Computed values

| Formula | Symmetry | System | Method | Average outward movement of the atoms coordinating the defect site [Å] | Largest displacement of a host atom [Å] |
|---|---|---|---|---|---|
| BiSbSeTe2 | P-1 | neutral antisite Se on the Bi sublattice, 30-atom supercell | PBE+D3(BJ) | -0.035 | 0.247 |
| sodium hydride (NaH) | Fm-3m | neutral vacancy on the Na sublattice, 32-atom supercell | DFT (PBEsol) | 0.166 | 0.166 |
| NaLaNi4Si2 | P-6m2 | neutral vacancy on the Ni sublattice (site 2 of 2), 32-atom supercell | r2SCAN meta-GGA | 0.001 | 0.144 |
| chalcopyrite CuInSe2 | I-42d | neutral Cu-on-In antisite, 32-atom cell | DFT (PBE) | -0.189 | 0.195 |
| cubic Laves phase CaPd2 | - | neutral vacancy on the Pd sublattice, 24-atom supercell | DFT (PBEsol) | -0.033 | 0.033 |
| ordered Mg0.75Cd0.125Zn0.125O | P4/mmm | neutral vacancy on the Mg sublattice (site 3 of 3), 32-atom supercell | DFT (PBE) | 0.151 | 0.236 |
| Cd2HgZn3Te6 | P3m1 | neutral antisite Te on the Zn sublattice (site 1 of 3), 36-atom supercell | DFT (PBEsol) | 0.326 | 0.407 |
| TiMoCo6 | P-6m2 | neutral vacancy on the Co sublattice (site 1 of 2), 24-atom supercell | r2SCAN meta-GGA | -0.013 | 0.102 |
| rock-salt HfC | Fm-3m | neutral Hf vacancy, 32-atom cell | r2SCAN meta-GGA | 0.103 | 0.103 |
| PbMgSeTe | R3m | neutral antisite Te on the Mg sublattice, 28-atom supercell | r2SCAN meta-GGA | 0.208 | 0.655 |
| zincblende aluminum antimonide | - | neutral antisite Sb on the Al sublattice, 32-atom supercell | DFT (PBEsol) | 0.265 | 0.265 |
| CdZn3Sn2O8 | Imm2 | neutral Cd-on-Sn antisite, 28-atom cell | DFT (PBEsol) | 0.133 | 0.189 |
| GaAl5As6 | P3m1 | neutral vacancy on the Ga sublattice, 48-atom supercell | DFT (PBE) | -0.138 | 0.150 |
| reidite (ZrSiO4) | I41/a | neutral Zr vacancy, 24-atom cell | r2SCAN meta-GGA | 0.209 | 0.590 |
| ordered CdS0.5Se0.5 | R3m | neutral vacancy on the Se sublattice (site 1 of 2), 32-atom supercell | r2SCAN meta-GGA | -0.300 | 0.714 |
| ordered W0.75Mo0.25Ge0.25Si1.75 | Amm2 | neutral antisite Mo on the W sublattice (next to 10 Si), 24-atom supercell | DFT (PBE) | -0.002 | 0.004 |